First-principles data

r2SCAN + spin-orbit coupling run on CdTlKCl₆ (space group P312) finished: r2SCAN gap with the coupling = 2.81 eV